Task: estimate the HISS result for a germanium vacancy (V_Ge) in the vicinity of the Ge(001)-GeO2 interface (0.9 Å into the Ge from interface 1, at a site bonded to 2 Ge + 2 O) (remark: one site in one model; one charge is only metastable; the defect moves or rebonds away from this site; includes a wider rearrangement of the stack; the carrier is trapped on other atoms nearby; not converged with the cell's size; the same calculation in HSE06 missed its lab check).
Answer: 0/-1 CTL with respect to the VBM of Ge 1.45 eV